First-principles data

Q: What does PBEsol ΔSCF on r²SCAN+rVV10 geometries give for a surface Hf atom (bonded to 6 O, and to N of the adsorbate; 0.9 Å below the adsorbate-free surface's top heavy atom) beside the adsorbed product of the step O-H* + O-Hf(C5H5)(NMe2)2* → (O)2Hf(C5H5)(NMe2)* + HNMe2 (earlier: HfCp(NMe2)3 binds at O-H and loses NMe2 as HNMe2) on hydroxylated monoclinic HfO2(001), with 7.6 bridging OH per nm² (coverage 0.95 per nm²) (remark: its lab check passed, but had no case like this; the product may have lower forms; less sure for a transition metal in a compound)?
A: The Hf 4f7/2 chemical shift referenced to the substrate's own Hf 4f7/2 line is -0.05 eV.

Q: What does r²SCAN+rVV10 give for the reaction O-SiH3* + AcOH → O-SiH2(OAc)* + H2 (co-reactant's ligand exchange; following O-H* + SiH3(NiPr2) → O-SiH3* + HNiPr2; the grafted Si is bonded to one O of the surface) on OH-terminated α-cristobalite SiO2(101) with 4.9 OH nm⁻² as single silanols (1.63 nm² supercell) (remark: this method missed its lab check on barriers)?
A: The activation energy from the adsorbed state is 1.02 eV, the transition-state energy relative to the separated reactants is 0.15 eV and the reverse barrier from the adsorbed products is 1.35 eV.